First-principles data

SrCa6O(PO4)4 (space group R-3m) / r²SCAN / theoretical smallest direct band-gap energy E_g,dir 4.90 eV
Ca2 Ga2 Ge1 O7 (space group P2_1, monoclinic) / HSE / theoretical smallest direct band-gap energy E_g,dir 5.06 eV